Calculated properties

crystal & case & functional & remark & total electron-impact ionization cross section at 12 eV [Å²] & total electron-impact ionization cross section at 15 eV [Å²] & total electron-impact ionization cross section at 20 eV [Å²] & total electron-impact ionization cross section at 30 eV [Å²] & total electron-impact ionization cross section at 50 eV [Å²] & total electron-impact ionization cross section at 70 eV [Å²] \\
\hline
gaseous ZrCl4(NMe3) & name: tetrachloro(trimethylamine)zirconium & binary-encounter-Bethe (BEB) theory on Hartree-Fock orbitals with an ωB97M-V threshold & not checked against measurements; Hartree-Fock's electronic state may differ from DFT's & 0.364 & 2.59 & 8.56 & 17.0 & 24.0 & 25.5 \\
gaseous SF5 & name: sulfur pentafluoride & binary-encounter-Bethe (BEB) theory on Hartree-Fock orbitals with an ωB97M-V threshold & not checked against measurements & 0.0141 & 0.102 & 0.361 & 2.22 & 4.80 & 6.07 \\